Compound & Space group & Theory & Result \\
\hline
InZn$_6$La$_2$ & P$\bar{3}$m1, No. 164 & r2SCAN meta-GGA & mean atomic volume 20 A^3/atom \\
Nb$_2$HoCs$_3$O$_8$ & P$\bar{3}$m1, No. 164 & r2SCAN shifted to the HSE06 gap & refractive index for 589 nm light polarised normal to the c axis 1.82; n (E ∥ c, λ = 589 nm) 1.85 \\
GeAsP & C2, No. 5 & r2SCAN+rVV10 & elastic modulus c$_{11}$ 28.8 GPa; elastic modulus c$_{12}$ 9.1 GPa; elastic modulus c$_{13}$ 14.1 GPa; elastic modulus c$_{22}$ 85.3 GPa; elastic modulus c$_{23}$ 21.3 GPa; elastic modulus c$_{33}$ 73.8 GPa \\
NaAtO$_3$ & Pnma, No. 62 & HSE06 hybrid DFT & calculated band-gap energy 4.8 eV \\